First-principles data

At the ωB97X-D3(BJ) level, gaseous PCl2Br⁻ (doublet, anion of: bromodichlorophosphine) shows a distance from the P centre to the nearest ligand Cl atom of 2.062 angstrom, a max. central atom-ligand distance d(P-Cl) of 2.269 angstrom, a P–Br separation of 2.623 angstrom, a θ_min(Br–P–Cl) of 91 deg, a widest Br–P–Cl angle of 169 deg and a Cl–P–Cl valence angle of 93 deg.